First-principles data

DFT (PBEsol) run on PtNi4 [C2/m], spins ferromagnetic finished: volume = 11.5 Å³/atom
GFN1-xTB (tight binding) run on wurtzite BeSe finished: volume = 17.0 Å³/atom